Compound & Space group & Theory & Remark & Result \\
\hline
LiBeSO₄F & Cc, monoclinic & r²SCAN & - & formation energy -2.3 eV per atom \\
AgNa₃S₂ & R-3c, rhombohedral & r²SCAN & - & density 2.88 g/cm³; energy above competing phases 34 meV/atom; cohesive energy 3.00 eV/atom \\
Cr₂AuLiO₄ & P-3m1, trigonal & r2SCAN+U & - & volume 10 Å³ per atom \\
FeMn₂Ge & Cmcm, orthorhombic & r²SCAN & - & largest atomic moment 3.18 μB; magnetisation 1.92 T; size of the spin polarisation at Fermi level 14 %; lead of parallel spins over the best other order 40 meV per magnetic atom \\
KB3O5 & P-421m & r2SCAN+rVV10 & - & net magnetic moment 0.0 μB per atom \\
Cu₃Ca₂Li₂As₃ & P6₃/mmc, hexagonal & r2SCAN+rVV10 & - & density 4.84 g/cm³; energy above competing phases 0 meV/atom; cohesive energy 3.73 eV/atom \\
Ho₃Na₂F₁₁ & P1, triclinic & r²SCAN & - & formation energy -4.1 eV per atom \\
MnLi₂Br₄ & Cmmm, orthorhombic & r²SCAN & - & largest atomic moment 4.50 μB; magnetisation 0.00 T; lead of parallel spins over the best other order -2 meV per magnetic atom \\
ReRuAlO₆ & P4₂nm, tetragonal & r2SCAN, fully quasi-harmonic & - & mean linear thermal expansion at 300 K in the full quasi-harmonic approximation by r2SCAN 4.1 10⁻⁶/K \\
Cu3Ni2S12 & P2/m & r2SCAN+rVV10 & the magnetic order is undecided & largest atomic moment 0.93 μB; magnetisation 0.07 T; size of the spin polarisation at Fermi level 21 %; lead of parallel spins over the best other order 1 meV per magnetic atom \\
Ni2Ta6C3S6 & C2/m & r2SCAN+rVV10 & - & net magnetic moment 0.0 μB per atom \\
TcMgCu₂O₄ & C2/c, monoclinic & r²SCAN & - & volume 12 Å³ per atom \\